Simulation summary

AuFeMn$_{2}$O$_{4}$ [Pmmm]; LDA; density of states N(E) averaged over approximately E$_{F}$ ± 0.2 eV: 0.806 states/eV per atom; spin polarisation of the electronic states near the Fermi level: -43.22 %; highest spin magnetic moment among all atomic sites: 3.676 Bohr magnetons
yttrium monochloride (YCl), nanosheet, isotropic in-plane strain of +2.4%; PBEsol+SOC; density of states N(E) averaged over approximately E$_{F}$ ± 0.2 eV: 1.786 states/eV per atom
Zn3Sb2P4 [P-43m]; GGA-PBE (remark: doubtful); density of states N(E) averaged over approximately E$_{F}$ ± 0.2 eV: 0.180 states/eV per atom
Cd$_{2}$ClSb [P3m1]; LDA; density of states N(E) averaged over approximately E$_{F}$ ± 0.2 eV: 0.234 states/eV per atom; average v$_{F}$: 6.453 10⁵ m/s
AuInN2 [R-3m]; vdW-DF-cx; density of states N(E) averaged over approximately E$_{F}$ ± 0.2 eV: 0.580 states/eV per atom; average v$_{F}$: 5.031 10⁵ m/s
AlAsFeN [P3m1]; LDA (remark: not the ground state); density of states N(E) averaged over approximately E$_{F}$ ± 0.2 eV: 0.887 states/eV per atom; average v$_{F}$: 2.824 10⁵ m/s; spin polarisation of the electronic states near the Fermi level: -46.38 %; highest spin magnetic moment among all atomic sites: 2.824 Bohr magnetons
N$_{2}$TaV [Pmm2]; LAK; density of states N(E) averaged over approximately E$_{F}$ ± 0.2 eV: 0.058 states/eV per atom
B2 MnNi [Pm$\bar{3}$m]; GGA-PBE; density of states N(E) averaged over approximately E$_{F}$ ± 0.2 eV: 0.759 states/eV per atom; average v$_{F}$: 3.263 10⁵ m/s; spin polarisation of the electronic states near the Fermi level: -63.28 %; highest spin magnetic moment among all atomic sites: 3.523 Bohr magnetons; directionally averaged bare plasma frequency: 5.411 eV; orientation-averaged ρλ product: 8.160 10⁻¹⁶ Ω m²
MoNbS$_{4}$ [P2/m]; GGA-PBE; density of states N(E) averaged over approximately E$_{F}$ ± 0.2 eV: 0.513 states/eV per atom
InKO$_{6}$Sn$_{2}$ [P4/mmm]; GGA-PBEsol (remark: doubtful); density of states N(E) averaged over approximately E$_{F}$ ± 0.2 eV: 0.039 states/eV per atom
AgNi [R$\bar{3}$m], uniaxial [0001] strain of +1.5%, laterally clamped; GGA-PBEsol (remark: doubtful); density of states N(E) averaged over approximately E$_{F}$ ± 0.2 eV: 1.034 states/eV per atom
Cd$_{2}$Zr [Fd$\bar{3}$m], at the lattice parameters of ZrZn$_{2}$; LAK; density of states N(E) averaged over approximately E$_{F}$ ± 0.2 eV: 1.131 states/eV per atom